DFT results

wurtzite beryllium oxide [#186], [11-20], [0001] shear strain component = +5.4%
functional: PET-OMAD-S (machine-learned potential)
E_strain: 7.954 meV atom⁻¹
shear stress σ_s: 6.956 GPa